Computed values

crystal & symmetry & system & functional & theoretical band gap [eV] \\
\hline
Zn5S4Te & P3m1 & - & GW (G0W0 from r²SCAN) & 1.45 \\
Hf2RhCu & P4/mmm & - & HISS & 0.00 \\
KTl2NbSe4 & I-42m & - & vdW-DF-cx & 1.81 \\
Y2PtCu & Amm2 & - & HSE06 & 0.00 \\
Zr3Mg2 & R-3m & - & TM & 0.00 \\
In2Ga2AlSb5 & Imm2 & - & GW (G0W0 from HSE06) & 1.00 \\
1T-ZrTe2 & - & uniaxially strained by +2% along [11-20] & HSE06+D3(BJ) & 0.00 \\
Li3AgSr4As4 & I-42m & - & r2SCAN & 0.97 \\